{"formula": "Pd2InAl", "sg": "P63/mmc", "xc": "r2SCAN", "enthalpy of formation [eV atom⁻¹]": -0.7}